DFT results

Calculations on ScNbSn₄ (I422) with PBEsol yield a DOS within ~0.2 eV of EF of 0.742 states/eV per atom.

With PBEsol, we obtain for hafnium mononitride (P6₃/mmc) a DOS within ~0.2 eV of EF of 0.271 states/eV per atom and an avg. Fermi velocity vF of 5.180 10⁵ m/s.